Simulation summary

* monoclinic ZrO2 (P21/c), interstitial O, charge -1, spin 1/2, about C1 symmetry, nucleus: Zr with 8 O at 2.07 to 2.36 Å, 2.21 Å from the atom with the most spin: DFT-HSE06 (remark: this charge is never the stable one) quadrupole coupling eQVzz/h of ⁹¹Zr 16.5 MHz, field-gradient asymmetry η 0.25, net spin on the atom (in its Voronoi cell) -0.015 electrons, net s spin on the atom (in its PAW sphere) -0.003 electrons, net p spin on the atom (in its PAW sphere) -0.001 electrons, net d spin on the atom (in its PAW sphere) -0.010 electrons